Calculated properties

Interstitial Fe in α-SnO (P4/nmm) was studied in DD-RSH-CAM (remark: this charge state isn't settled), where its nearest-neighbour Fe–O distance, charge state +2 equals 2.02 Å.

The reaction O-Hf(OEt)3* + H2O → O-Hf(OH)(OEt)2* + EtOH (co-reactant's ligand exchange; following O-H* + Hf(OEt)4 → O-Hf(OEt)3* + EtOH; the grafted Hf is bonded to one O and one OH of the surface) on α-cristobalite SiO2(101) terminated by 4.9 non-geminal single silanol groups per nm² (1.63 nm² slab cell) was studied in transition-state theory on HSE06-D3(BJ)//r2SCAN+rVV10 (remark: r2SCAN+rVV10 missed its lab check on barriers; the products lie above the transition state), where its log k (base 10, s⁻¹) referenced to the adsorbed state, T = 100 °C equals 9.6, its log k (base 10, s⁻¹) referenced to the adsorbed state, T = 200 °C equals 10.2, its log k (base 10, s⁻¹) referenced to the adsorbed state, T = 300 °C equals 10.6 and its log k (base 10, s⁻¹) referenced to the adsorbed state, T = 400 °C equals 10.9.

Within PBEsol + Landauer transport, interstitial O at the asymmetric 53-degree grain boundary (12 -10 -2 3)/(-4 -6 10 13) in hcp Ru (number 2 of 161 candidate sites, most stable first, ranked by a machine-learned force field, solute areal density 0.77 nm⁻²) (remark: the same calculation in r2SCAN missed its lab check on pure metals' clean boundaries) is found to have a ΔRA relative to the clean boundary of 0.013 fΩ m², a resistance–area product (RA) of 0.800 fΩ m², a R̄ for electrons incident from the (12 -10 -2 3) grain of 52.2 %, a R̄ for electrons incident from the (-4 -6 10 13) grain of 59.4 % and a conductance per area from the Landauer formula of 0.6973 ×10¹⁵ S/m².

Within r2SCAN + Landauer transport, the Σ53 (950)[001] symmetric tilt grain boundary in bcc Mo (remark: this method missed its lab check) is found to have a resistance–area product (RA) of 0.824 fΩ m², an average reflection probability R of 49.8 % and a conductance per area from the Landauer formula of 0.6045 ×10¹⁵ S/m².

A surface Rh atom (bonded to 9 Rh, and to O of the adsorbate; 0.1 Å above the adsorbate-free surface's top heavy atom; one of 2 alike) beside intact adsorbed acetone on bare Rh(111) (coverage 1.01 per nm²) was studied in RPBE ΔSCF on r2SCAN+rVV10 geometries, where its Rh 3d5/2 core-level binding energy (CLBE, Fermi-level reference, aligned to one measured peak) equals 306.96 eV and its XPS chemical shift of Rh 3d5/2 from the substrate component equals -0.26 eV.

the gas-phase reaction SiHCl3 → SiCl2 + HCl was studied in transition-state theory on ωB97M(2)//PBE0-D3(BJ) with Lindemann falloff (remark: the same calculation in ωB97M-V missed its lab check on main-group rates), where its base-10 logarithm of the reaction rate constant in s⁻¹ at 300 °C in N2 at 100 Pa equals -13.1.

Within r²SCAN, an In atom (bonded to 5 O; to 4 O without the defect; 3.27 Å from the defect) at an O vacancy holding one H (charge +1; as H on metal; the missing O was bonded to 1 In, 1 Ga and 1 Zn; nearest metals Ga at 1.5 Å, Zn at 2.4 Å, In at 3.3 Å, Zn at 3.4 Å and Zn at 3.4 Å) in low-density non-crystalline InGaZnO4 (mass density 5.24 g/cm³) (remark: such values missed their lab check, which had only other elements; a learned potential made the glass) is found to have a ¹¹⁵In quadrupole coupling C_Q (eQV_zz/h) of 261 MHz and an asymmetry η_Q of the quadrupole coupling tensor of 0.53.

Within HSE, a H interstitial defect in ferroelectric orthorhombic HfO2 is found to have a nearest-neighbour H–O distance, charge state +1 of 0.97 Å and a nearest-neighbour H–Hf distance, charge state -1 of 1.95 Å.

Within r2SCAN+SOC, Heusler GaCu2Sc (r²SCAN geometry) is found to have a ballistic conductance per unit area across the (001) plane of 0.555 ×10¹⁵ S/m², a ballistic conductance per unit area across the (110) plane of 0.566 ×10¹⁵ S/m² and a ballistic conductance per unit area across the (111) plane of 0.600 ×10¹⁵ S/m².

Within RPBE//rev-vdW-DF2, rhombohedral Nb3I8 (R-3m) (remark: not checked against measurements; open d shells are described poorly without a U) is found to have an E_form (from solid Nb and I₂ gas) of -0.5 eV per atom.

Within r2SCAN+rVV10, one Pd atom on free-standing graphene with a single C vacancy, at 6% biaxial tension (where it lands, in a periodic sheet of 71 atoms) is found to have a WF, atom side of 4.44 eV.

Mn on Zn's site in wurtzite ZnO (P63mc) (charge +1, spin 2, about Cs symmetry, nucleus: Zn with 4 O at 1.96 to 2.02 Å, 3.27 Å from the atom with the most spin, mean of 2 alike) was studied in HSE, where its eQV_zz/h (⁶⁷Zn) equals 7.89 MHz, its asymmetry of the EFG tensor equals 0.50, its spin density integrated over the atom's Voronoi cell equals 0.003 electrons, its N_s↑ − N_s↓ in the atom's PAW sphere equals 0.001 electrons and its p-orbital spin population in the atom's PAW sphere equals 0.001 electrons.

HfCl4 adsorbed on NH/TiN(111) (1 ML, adsorbed at the next-layer N sites) (lateral cell area: 0.93 nm²) was studied in r2SCAN+rVV10, where its supercell dipole moment change due to adsorption, positive when the positive end points to the vacuum equals -1.70 e Å, its Δφ on adsorption equals 3.30 eV, its zero-point correction to the adsorption energy, ΔE_ZPE equals 0.03 eV and its entropy change on adsorption (harmonic approximation, 250 °C, 1 bar) equals -189 J/(mol K).

Within ωB97M-V//ωB97X-D3(BJ), gaseous HfBr3 (name: hafnium tribromide) is found to have a Hf 5d component of the MO emptied upon vertical ionization of 65 %, a Hf 6s component of the MO emptied upon vertical ionization of 27 %, a share of the vertical-ionization hole orbital not accounted for by the isolated atoms' occupied shells of 8 % and a r_rms of the orbital vacated on vertical ionisation of 1.5 Å.

Within r2SCAN-D4//PBE0-D3(BJ), the gas-phase reaction AlCl2(NMe2) → AlHCl2 + MeN=CH2 (remark: not checked against measurements) is found to have a reaction enthalpy at 298 K of 189.3 kJ mol⁻¹.

an isolated system of one neutral silicon atom and one neutral germanium atom (lowest electronic state found, classical scattering, repulsive part of the potential, vs. center-of-mass energy) was studied in scalar-relativistic MP2 (remark: not checked against measurements), where its σ_MT(E = 100 eV) equals 3.12 Å², its σ_MT(E = 300 eV) equals 1.83 Å², its σ_MT(E = 1000 eV) equals 0.940 Å² and its σ_MT(E = 3000 eV) equals 0.436 Å².

Within optB88-vdW//rev-vdW-DF2, the surface step Ir(CH3C(O)CC(CH3)O)(CO)2* → Ir(CO)2* + CH3C(O)CC(CH3)O* on the Ir(111) surface (remark: this method puts whole depositions too far uphill) is found to have an energy change of the surface reaction, each species adsorbed on its own of 0.09 eV.

Within RPBE//PBE0-D3(BJ), the gas-phase reaction AlH2(hfac) → AlH2 + hfac (hfac: hexafluoroacetylacetonate) (remark: not checked against measurements) is found to have a reaction enthalpy at 298 K of 506.7 kJ mol⁻¹.

A substitutional Mo impurity at the In site in InN was studied in r2SCAN with HSE06 band edges (remark: a further charge may be stable; this method missed its lab check), where its q_max (stable charge states) equals 3 e and its lowest thermodynamically stable charge state equals 0.00 e.

the reaction 3 Rh(Me-amd)(CO)2(g) + 4 SiH3N(CH3)2(g) → Rh3Si4(s) + 3 CH3NCCH2(g) + 4 CH3NCH2(g) + 3 HCN(g) + 6 CO(g) + 25/2 H2(g) (Me-amd: N,N'-dimethylacetamidinate) was studied in r2SCAN+rVV10//rev-vdW-DF2 (remark: this method missed its lab check, putting depositions too far uphill), where its electronic contribution to the reaction energy equals 15.78 eV, its Gibbs free energy change at 200 °C for gaseous reactants and products each at 1 bar equals -0.53 eV, its Gibbs free energy change at 300 °C for gaseous reactants and products each at 1 bar equals -3.36 eV and its Gibbs free energy change at 400 °C for gaseous reactants and products each at 1 bar equals -6.22 eV.

Within transition-state theory on r2SCAN on r2SCAN+rVV10 geometries, one HF molecule in porous organosilicate glass (SiCOH) with two methyl groups to three Si (modelled as Si27C18O45H54) (remark: not checked against measurements; the glass is a bond-switching model; uncertain by an order of magnitude or more; a real film may be far more permeable; in some cells the top is approximate, as no saddle converged, or a lower path may be missing, or one of the path's saddles is unconfirmed, so the barrier may be too low) is found to have a 5-cell median of log₁₀ permeability at 200 °C in the dilute limit, with permeability in mol·m/(m²·s·Pa) of -12.1 and a 5-cell median of log₁₀ permeability at 400 °C in the dilute limit, with permeability in mol·m/(m²·s·Pa) of -12.4.

A C atom (bonded to H and 2 C; one of 2 alike) of intact adsorbed Pt(MeCp)Me3 on pristine NiSi(010) in the Pnma setting with b as the smallest lattice parameter (adsorbed at a surface density of 0.89 × 10¹⁴ per cm²) was studied in RPBE ΔSCF on r2SCAN+rVV10 geometries (remark: its lab check passed, but had no case like this; the thin slab distorts; the surface is metastable, as it has a lower form; partly dissociated, with a bond stretched by over 18%; at best metastable, as a reacted form is lower), where its C 1s core-level binding energy (CLBE, Fermi-level reference, aligned to one measured peak) equals 283.92 eV.

the elementary step CH3NCCH2* + * → CH3NCCH* + H* on RuAl(100) with Al termination was studied in RPBE//rev-vdW-DF2 (remark: not checked against measurements), where its energy change of the surface reaction, each species adsorbed on its own equals 0.72 eV.

Within r2SCAN+rVV10, GaN in the flat-layer P6_3/mmc-type hexagonal structure (planarity imposed), with Mg on 8.33% and Si on 8.33% of cation sites (stress-free, Ga40Mg4Si4N48 SQS supercell, one configuration) is found to have an average effective coordination number of N of 3.7 and a mean N bond length of 1.938 Å.